First-principles data

crystal  case  functional  remark  result
a-InGaZnO₄ (low density, 5.53 g/cc)  O atom (bonded to 1 Ga and 2 Zn; 3.39 Å from the defect) at an O vacancy (charge 0; the missing O was bonded to 2 In and 1 Ga; nearest metals Ga at 1.8 Å, In at 1.8 Å, In at 2.7 Å, Ga at 2.9 Å and Zn at 3.3 Å)  r²SCAN  such values missed their lab check; a learned potential made the glass  quadrupole coupling C_Q of ¹⁷O 4.66 MHz; field-gradient asymmetry η 0.38
amorphous In-Ga-Zn oxide (In:Ga:Zn = 2:1:1)  O atom (bonded to 2 In, 1 Ga and 1 Zn; 3.01 Å from the defect) at interstitial H (charge +1; as a hydroxyl; nearest metals In at 2.5 Å, Ga at 2.7 Å, In at 2.7 Å, In at 2.8 Å and In at 3.1 Å)  r²SCAN  such values missed their lab check; a learned potential made the glass  quadrupole coupling C_Q of ¹⁷O -3.76 MHz; field-gradient asymmetry η 0.57
In-Ga-Zn oxide (amorphous, 1:1:4 metal atomic ratio)  O atom (bonded to 2 Ga and 1 Zn; 2.66 Å from the defect) at an O vacancy holding one H (charge -1; as H on metal; the missing O was bonded to 1 In, 1 Ga and 1 Zn; nearest metals Ga at 2.0 Å, In at 2.1 Å, Zn at 2.4 Å, In at 3.2 Å and Zn at 3.5 Å)  LAK on r2SCAN geometries  such values missed their lab check; a learned potential made the glass; it may ionize in a larger cell; metals trap two of the electrons, and in HSE06 such forms are almost never as stable as charge +1  quadrupole coupling C_Q of ¹⁷O -3.66 MHz
In-Ga-Zn oxide (amorphous, 3:2:1 metal atomic ratio)  O atom (bonded to 1 In and 2 Ga at 1.88 to 2.17 Å), pristine, quenched model 1  r2SCAN with semicore states  such values missed their lab check; a learned potential made the glass  quadrupole coupling C_Q of ¹⁷O 3.81 MHz